Calculated properties

According to rev-vdW-DF2, the reaction cyclo[CH(SiH)CHCHCHCH]* → (Cp)* + SiH* on Sc/Si-terminated ScSi(010) (axes c < a < b) (remark: this method missed its lab check; the program warned about an electronic state; the saddle has no imaginary mode on a rigid slab) has a transition-state energy relative to the adsorbed reactant of 0.26 eV.
According to PBEsol ΔSCF on r2SCAN geometries, a Ru atom (bonded to 1 F at 2.42 Å and 9 Ru at 2.57 to 2.77 Å; bonded to the added F; in the electrode's outer plane) at F on O's site (2.4 Å into the amorphous SiO2 from the electrode's outer plane) in a stack of amorphous SiO2 capacitor with Ru(0001) electrodes and 1.1 excess O atoms per nm² (remark: atoms' shifts narrowly missed their lab check; one small model of the interface) has a Ru 3d BE shift vs. RuO4(g) (solid from E_F, gas from E_vac) of -14.97 eV, a ΔBE of Ru 3d (reference: mean line inside the electrode, defect absent) of -0.38 eV, an initial-state part of ΔE_B(Ru 3d) w.r.t. the mean E_B of interior electrode sites with the defect absent of -0.26 eV and a screening contribution to the Ru 3d binding-energy shift, referenced to the average inside the electrode of the defect-free stack of -0.12 eV.
At the r2SCAN with HSE06 band edges level, C at the Pb position (C(Pb)) in TiZrPb2O6 [R3m] (Wyckoff site 3a, coordination number 9 with O ligands, mean distance 2.77 Å, optimal growth conditions for this dopant, elemental-referenced chemical potentials -0.09 eV (C) and 0 eV (Pb)) (remark: not checked against measurements) shows an E_f(q = +2, E_F = E_VBM) of -1.80 eV, an E_f(q = 0, E_F = E_VBM) of 3.76 eV, an E_f(q = -1, E_F = E_VBM) of 7.52 eV, an E_f(q = -3, E_F = E_VBM) of 12.57 eV and a defect formation enthalpy with the Fermi energy at midgap of 2.08 eV.
At the LAK on r2SCAN geometries level, an O atom (bonded to 1 In and 2 Ga; 3.56 Å from the defect) at interstitial H (charge +1; as a hydroxyl; nearest metals Ga at 2.3 Å, Zn at 2.5 Å, Zn at 2.6 Å, Ga at 2.6 Å and Zn at 2.8 Å) in InGaZnO4 (amorphous, quench rate = 270 K/ps) (remark: such values missed their lab check; a learned potential made the glass; includes a lasting rearrangement of the glass) shows a C_Q(¹⁷O) of 5.26 MHz.